zinc-blende BP, uniaxial [110] strain of -1.5% by PET-MAD-S 1.6 (machine-learned potential) -> energy relative to the unstrained cell 3.056 meV/atom, uniaxial stress, positive in tension -5.721 GPa